Computed values

With HSE06, we obtain for W on Si's site in 3C-SiC (space group F-43m) (3C polytype, charge +1, spin 1/2, about D2d symmetry, nucleus: Si with 4 C at 1.88 to 1.89 Å, 4.36 Å from the atom with the most spin, mean of 4 alike) (remark: the isotropic part lacks core polarization) a ²⁹Si A-tensor principal component of least magnitude of -1.15 MHz, a middle principal silicon-29 HFC value by magnitude of -1.18 MHz and a largest-magnitude principal component of A(²⁹Si) of -1.76 MHz.